Simulation summary

Q: What does DFT-r2SCAN give for KRuP (P4/nmm)?
A: The total DOS at the Fermi energy is 0.349 per eV per atom.